Task: estimate the r2SCAN+rVV10 result for the etch step (*Si)(*SiH)2SiH + H2O2(g) → (*Si)(*SiH)2Si(OH) + H2O(g) (H2O2 replacing H) on Si(110):H (1 H per top Si) (supercell cross-section 1.25 nm²).
Answer: outward dipole difference per cell, μ_final − μ_initial, between the surfaces after and before the step, with any gaseous product desorbed -0.06 e Å

Task: estimate the r2SCAN+rVV10 result for the etch step F2(g) → F (on a further Ge) + F (on the site's own Ge), with the surface's Ge-Ge and Ge-Ge (the named bond) parted, and Ge-H formed (the first reaction of F2 near the Ge-Ge back bond of (*Ge)3GeH) on Ge(111):H (1 H per top Ge) (supercell cross-section 1.25 nm²).
Answer: Δμz per cell (surface with adsorbed products − initial surface, z pointing out of the surface) -0.37 e Å